formula	space group	theory	reflectivity (450 nm) [%]	reflectivity (550 nm) [%]	reflectivity (633 nm) [%]	reflectivity (650 nm) [%]
Pt3Ga2Bi	Cmcm	r2SCAN	53	57	60	61
NbMnGaC	P3̄m1	r2SCAN	48	50	52	51
La₂RhCu₃Sn₄	P4̄m2	r2SCAN	44	54	56	56
LaZnZr₂N₄	Cmcm	r2SCAN	24	18	21	21
ScRhSn₄	I4/mcm	r2SCAN	51	54	55	54
La₂GeTe	Pmmn	r2SCAN+rVV10	35	34	35	35
Ca₂Au₃Zn	Pmm2	r2SCAN	58	51	51	54
CaLaY₂Te₄	P2/m	r2SCAN+rVV10	16	10	21	25
YSc₂CuAl₃Ge₂	Amm2	r2SCAN	51	53	56	56
V₄FeRu	P4/mmm	r2SCAN	60	60	59	59
Ag₃Zn₃Al	P6₃/m	r2SCAN	65	59	51	50
Ti₂VPtC	P4/mmm	r2SCAN	49	52	53	53
Zr2IrPt	Pmc21	r2SCAN	51	50	48	47
La₃Cu₂Zn₃	Cmcm	r2SCAN	59	63	63	63
MgAu₅	C2/m	r2SCAN	48	66	81	82
Ca2YMg3	P4/mmm	r2SCAN	50	52	56	58
SrIrIn	C2/m	r2SCAN	48	48	49	47
SrPd₁₁Si	C2/m	r2SCAN	55	58	59	60
Ba₄RhAuZn₂	P6̄m2	r2SCAN+rVV10	49	48	52	53
ordered Zr₀.₅Ti₀.₅AuGe₂	P4mm	r2SCAN	55	61	60	60
La2ScS3	P-3m1	r2SCAN	14	40	63	65
YNi₂Ir₃	P6/mmm	r2SCAN	63	65	68	67
La₂BiSb	R3̄m	r2SCAN+rVV10	39	37	36	36
MgHfZr₆	P4/mmm	r2SCAN	54	61	65	65